DFT results

Q: What does PBEsol+DMFT at 600 K with a fixed double counting give for CoFeZr (Imma, No. 74) (double counting: fixed, kelvin: 600)?
A: The magnetic ions' share of the states at the poorer edge of the gap by DMFT, taken as 0 if there is no gap or a wide band sets it is 0.0 %.

Task: estimate the G0W0@r2SCAN (with r2SCAN's spin-orbit coupling added) result for Bi$_3$Cl$_2$HO$_4$ (P1, No. 1).
Answer: computed least direct gap by G0W0 with spin-orbit coupling 4.02 eV and computed excess of the least direct gap over the band gap by G0W0 with spin-orbit coupling 0.13 eV

Task: estimate the r2SCAN+U result for Cu$_3$F$_6$Fe (R-3, No. 148).
Answer: volume 14.3 Å³ per atom

Q: What does r2SCAN give for GdIr$_3$Ni$_2$ (P6/mmm, No. 191)?
A: The density is 15.01 g/cm³, the energy above competing phases is -17 meV/atom, the cohesive energy is 6.21 eV/atom and the states at Fermi level is 0.77 per eV per atom.

Task: estimate the r2SCAN result for YTiB4 (Immm).
Answer: computed band gap 0.00 eV

Q: What does r2SCAN give for AuCs$_3$Sn$_4$ (R3m, No. 160)?
A: The energy of formation is -0.30 eV per atom.

Task: estimate the r2SCAN0 result for K2BaO2 (P-3m1).
Answer: band gap by r2SCAN0 4.69 eV

Q: What does r2SCAN+rVV10 give for Hf$_3$S$_3$Se$_2$Te (Cm, No. 8)?
A: The computed band gap is 0.85 eV.